We ran vdW-DF3-opt1 on Cu replacing Pd (next to 6 Ag and 6 Pd) in PtPd2Ag3 (P-3m1) (25% Cu doping) (remark: doubtful) and found that its density of states within about 0.4 eV of the Fermi level is 0.498 states/eV per atom.

We ran r²SCAN on Ni6Co8AlRu (I4/mmm) (remark: doubtful) and found that its volume is 11 Å³ per atom.